Simulation summary

PET-OMat-S (machine-learned potential) predicts that Ge₅Sn₃ (Cm) ([010], [100] shear strain component = +2.25%) has an energy relative to the unstrained cell of 1.013 meV/atom and a shear stress of 0.508 GPa.
HSE06 gives Ce3HfO8 (P4/mmm) (at 4.5 GPa) a computed smallest direct gap of 3.590 eV.
PBE predicts that CuFeLi₄O₄ (P2/m) has a mean distance from the Fe site to its 4 nearest neighbours of 1.915 Å.
GLLB-SC predicts that Hf₃O₈Sn (P4̄m2) (at 6 GPa) has a computed band gap of 5.10 eV.
MACE-MPA-0 (machine-learned potential) predicts that an isolated sheet of SSeSn has a mean in-plane Young's modulus of the sheet of 53.83 N/m.
r²SCAN predicts that AgCl₆K₂Lu (Fm3̄m) (at 4 GPa) has a volume of 26.1 Å³/atom.
PBEsol gives CdPdSn₄Y₂ (P4/mmm) a lattice constant a of 4.556 Å, a lattice constant c of 8.646 Å, a density of 8.062 g/cm³ and a mean distance to the nearest neighbour of 3.105 Å.
MACE-MPA-0 (machine-learned potential) predicts that alpha-BeO has a lowest optical phonon at the zone centre (negative if imaginary) of 304.9 cm⁻¹.
EAM (force field) predicts that Fe6Co6PtNi (P4mm) has an elastic constant C44 of 124.5 GPa, a Poisson's ratio (Hill average) of 0.340, a longitudinal speed of sound in a polycrystal of 5.349 km/s, a transverse speed of sound in a polycrystal of 2.632 km/s and an elastic Debye temperature of 390.4 K.
PBE+D3(BJ) gives In3Sb3SeTe8 (Cm) (-1.6% biaxial strain in the (001) plane) an energy relative to the unstrained cell of 3.105 meV/atom and a mean in-plane stress, positive in tension of -1.030 GPa.
LDA predicts that an isolated sheet of SSn has an electron affinity of 3.41 eV.
PBE predicts that an isolated sheet of HfSe₄Sn (under an in-plane biaxial strain of -0.5%) has a work function of 5.73 eV.
LDA predicts that TaNbMo2C2 (P3m1) (P3m1 order with 30% unlike pairs) has a computed band gap of 0.00 eV.
PBE predicts that AlInO₃ (R3c) (+1% isotropic strain within the (0001) plane) has an electron effective mass of 0.27 m_e.
PBEsol gives NbPt₂ (Immm) (lattice fixed to that of VPt₂) (remark: without LO-TO splitting) a highest zone-center phonon of 251 cm-1.
PBEsol predicts that InSe (I4/mcm) has a volume of 26.5 Å³/atom.
MS2 gives GePd₆Si₂ (P6̄) (under uniaxial strain of -2.25% in the [0001] direction) a density of states within about 0.2 eV of the Fermi level of 0.213 states/eV per atom.
WC gives Mg3O2S (P-3m1) an elastic constant C13 of 53.40 GPa, an elastic constant C33 of 240.8 GPa, an elastic constant C44 of 83.51 GPa, a Poisson's ratio (Hill average) of 0.223, a longitudinal speed of sound in a polycrystal of 8.397 km/s and a transverse speed of sound in a polycrystal of 5.014 km/s.
PET-OMAD-S (machine-learned potential) predicts that HfMoO4F2 (Pmmm) has a bulk modulus of 150 GPa.
SevenNet-l3i5 (machine-learned potential) gives AlAs₄In₅N₂ (Pmm2) a formation energy of -0.09 eV/atom.
r²SCAN predicts that In4Br7 (R-3m) has a formation energy of -1.01 eV/atom.
GFN1-xTB (tight binding) predicts that Bi₄GeSe₈Sn (C2/m) has a volume of 24.2 Å³/atom.
rVV10 predicts that MnPS₃ (C2/m) (remark: not the ground state) has a volume of 20.8 Å³/atom.
PBE predicts that SrGeO3 (R32) (at 20 GPa) has a lowest optical phonon at the zone centre (negative if imaginary) of -50.73 cm⁻¹.
MACE-MPA-0 (machine-learned potential) gives Mg₂O₆SiSn (R3) (remark: without LO-TO splitting) a highest zone-center phonon of 679 cm-1.
PBE+D3 gives Ag₃AuIn₂ (P6̄m2) a density of states within about 0.2 eV of the Fermi level of 0.229 states/eV per atom.
r²SCAN predicts that AgBiO₂ (P4mm) has a computed smallest direct gap of 0.958 eV.
rev-vdW-DF2 predicts that AlB3P4 (Pmm2) has a density of 2.200 g/cm³, a mean distance to the nearest neighbour of 1.903 Å, a lattice constant a of 3.332 Å, a lattice constant b of 6.943 Å, a lattice constant c of 11.96 Å and a mean distance from the P site to its first shell of neighbours of 1.880 Å.
SevenNet-0 (machine-learned potential) predicts that TaW₂Zr (P2/m) (remark: without LO-TO splitting) has a highest zone-center phonon of 202 cm-1.
PBE predicts that Fe₂GaN₃ (Imm2) (+2.4% (100) biaxial strain, out-of-plane dimension fixed) has a density of states within about 0.2 eV of the Fermi level of 0.630 states/eV per atom, an energy relative to the unstrained cell of 16.33 meV/atom and a mean in-plane stress, positive in tension of 10.08 GPa.
SevenNet-0 (machine-learned potential) predicts that hcp Co (P63/mmc) (+3.6% biaxial strain in the (0001) plane) has an energy relative to the unstrained cell of 22.21 meV/atom and a mean in-plane stress, positive in tension of 9.307 GPa.
optB88-vdW predicts that SSeTe₂Zr₂ (P3m1) (under uniaxial strain of -1% in the [11̄00] direction) (remark: doubtful) has a density of states within about 0.2 eV of the Fermi level of 0.196 states/eV per atom.